Formula & Symmetry & Case & Method & Result \\
\hline
HfW2O8 & P213 & V on Hf's site & r2SCAN with HSE06 band edges & zero phonon line (electron capture at charge +1) 3.12 eV; relaxation energy (electron capture at charge +1) 0.76 eV; mean phonon energy (electron capture at charge +1) 99 meV; lower bound on the Huang Rhys factor (electron capture at charge +1) 7.7; classical barrier to nonradiative capture (electron capture at charge +1) 1.84 eV; emission peak if radiative (electron capture at charge +1) 2.36 eV \\
β-Li3PO4 & Pmn21 & F on O's site, site 2a at 0 0.82 0.83 & HSE06 & transition level above valence band (+1/-1) 5.14 eV; transition level below conduction band (+1/-1) 2.87 eV \\